First-principles data

Compound & Symmetry & Case & Method & Remark & Result & measured \\
\hline
NpCuPO & P4/nmm & neutral Np vacancy, 32-atom cell & vdW-DF2 & - & density of states within about 0.4 eV of the Fermi energy 0.901 states/eV per atom; spin polarisation in the vicinity of the Fermi level 77.86 %; total spin magnetic moment of the cell 18.28 μB; largest local magnetic moment (spin contribution) 2.925 μB & - \\
Ti$_{7}$TaC$_{4}$ & R3m & N$_{i}^{0}$ center, 24-atom cell & HSE & - & density of states within about 0.4 eV of the Fermi energy 0.349 states/eV per atom & - \\
H$_{8}$N$_{2}$IBr & P4mm & - & PET-MAD-S 1.6+D3(BJ) (machine-learned potential) & - & bulk modulus B 15 GPa & - \\
(110)-oriented Rb$_{2}$PdF$_{3}$Br surface & Amm2 & 9.0 Å film & r²SCAN+rVV10 & doubtful: the cells may differ in a second way, such as a distortion that only some of them made, so their differences needn't come from the stated change & conduction band minimum below the vacuum level 3.38 eV & - \\
K2MgSnTe4 & I-42m & (100) surface, 4.3 Å film & SOGGA & - & surface energy per unit area 0.22 J m-2 & - \\
HfWSi & Pnma & Ti$_{Hf}$ center, 1 in 8 & r²SCAN & - & density of states within about 0.4 eV of the Fermi energy 0.378 states/eV per atom & - \\
(110)-oriented SrCa$_{2}$Ga surface & P4/mmm & 10.6 Å film & HSE & doubtful: it includes the strain energy of another functional's geometry & surface energy per unit area 0.46 J m-2 & - \\
(100)-oriented TaNiGe surface & Pnma & 9.3 Å film & r²SCAN & - & density of states within about 0.2 eV of the Fermi energy 0.872 states/eV per atom & - \\
Fe$_{6}$Ga$_{2}$B & P-62m & - & HISS & - & density of states within about 0.4 eV of the Fermi energy 0.191 states/eV per atom; spin polarisation in the vicinity of the Fermi level -36.78 %; largest local magnetic moment (spin contribution) 2.961 μB & - \\
TaNbS$_{5}$ & C2 & - & HSE & doubtful: it includes the strain energy of another functional's geometry & mixing energy relative to Ta$_{2}$S$_{5}$ and Nb$_{2}$S$_{5}$ in the C2/c structure 1.314 meV/atom & - \\
(100)-oriented NiBi surface & Cmcm & 9.2 Å film & MS-PBEl & - & computed VBM–CBM gap 0.00 eV & bulk NiBi (B8_1, P63/mmc): band gap 0 eV (a metal, no gap) \\
(100)-oriented ordered Sn$_{0.25}$Ge$_{0.75}$ surface & C2 & 16.7 Å film, hydrogen-capped & HSE & - & conduction band minimum below the vacuum level 3.69 eV & - \\
ZrTi3V8 & P3m1 & Hf substituting for V (site 1 of 4), 1 in 24 & AM05 & doubtful: it includes the strain energy of another functional's geometry & substitution energy E$_{sub}$ 0.76 eV & - \\
(10-11)-oriented Ce$_{2}$N$_{2}$Se surface & P-3m1 & 15.1 Å film & r²SCAN & - & ionisation energy 2.78 eV & - \\
(010)-oriented ZrCoSi surface & Pnma & 3.8 Å film & r²SCAN & - & density of states within about 0.2 eV of the Fermi energy 1.013 states/eV per atom & - \\
ordered PbSnSe$_{0.5}$S$_{0.5}$Te & Pmm2 & - & GGA-PBEsol & - & largest normal-mode wavenumber at the simulation cell's Brillouin-zone center 165.4 cm-1 & - \\
ScCu9Al2 & C2/m & neutral Cu vacancy (6-fold site), 36-atom cell, from the pure elements & HSE & doubtful: it includes the strain energy of another functional's geometry & E$_{form}$ -0.37 eV & - \\
TiPt & - & (110) film, about 8 Å thick, with Ni for the outermost Pt & HISS & - & density of states within about 0.2 eV of the Fermi energy 0.403 states/eV per atom & - \\
VIr5 & Cmmm & (010) surface, 11.4 Å film & GGA-PBEsol & - & density of states within about 0.2 eV of the Fermi energy 0.888 states/eV per atom & - \\
(010)-oriented AgZnGaS$_{3}$ surface & Cm & 9.5 Å film & HSE & - & ionisation energy 6.57 eV & - \\
Sc4TiMnNi6 & P-3m1 & - & SCAN+rVV10 & - & density of states within about 0.4 eV of the Fermi energy 0.737 states/eV per atom; spin polarisation in the vicinity of the Fermi level -6.56 %; largest local magnetic moment (spin contribution) 3.486 μB & - \\
(100)-oriented YCoSi surface & P4/nmm & 7.8 Å film & LDA & - & E$_{vac}$ − E$_{F}$ 3.64 eV & - \\
SrBaCaNSb & Pmmm & - & LDA & - & volume per atom 26.5 A^3/atom & - \\
AgAlS$_{2}$ & P3m1 & W$_{Ag}$ center, 1 in 9 & HSE & - & a-axis lattice constant 3.514 Å; unit-cell edge length c 6.895 Å; average of the 4 shortest interatomic distances from the doping site 2.565 Å; ΔV$_{atom}$/V$_{atom}$ 0.262 % & - \\
ordered Hf$_{0.5}$Ti$_{0.5}$VO$_{4}$ & Pm & - & LDA & doubtful: it includes the strain energy of another functional's geometry & enthalpy of formation -3.06 eV per atom & - \\
ordered In$_{0.25}$Al$_{0.5}$Ga$_{0.25}$As$_{0.5}$Sb$_{0.5}$ & Cm & - & GGA-PBEsol & - & enthalpy of formation -0.18 eV per atom & - \\
(100)-oriented CoGe surface & Pnma & 10.7 Å film & r²SCAN & - & ⟨d$_{NN}$⟩ 2.393 Å; slab thickness d between the centres of the outermost atoms 10.37 Å; shortest interatomic contact 2.352 Å & - \\
(100)-oriented AgF$_{2}$ surface & I4/mcm & 8.3 Å film & HISS+SOC & doubtful: it includes the strain energy of another functional's geometry & surface energy per unit area 0.22 J m-2 & - \\
AlB$_{2}$As$_{3}$ & P3m1 & Si$_{As}$ center (next to 3 Al and 1 B), 1 in 27 & TASK & - & computed widest DOS gap near the Fermi level E$_{F}$ 0.500 eV; computed energy gap between occupied and unoccupied states 0.000 eV & - \\
ScZr$_{4}$In & Cmmm & - & GGA-PBEsol & - & lowest zone-center optical phonon frequency (negative if imaginary) 96.65 cm-1 & - \\
Mn$_{3}$RhN & P-4m2 & - & r²SCAN & - & a-axis lattice constant 3.947 Å; unit-cell edge length c 3.882 Å & - \\
CsCl-type TmAu & Pm-3m & - & PBEsol+U & - & density of states within about 0.2 eV of the Fermi energy 3.970 states/eV per atom; ⟨v$_{F}$⟩ 1.121 10⁵ m/s; spin polarisation in the vicinity of the Fermi level -85.23 %; largest local magnetic moment (spin contribution) 1.441 μB & - \\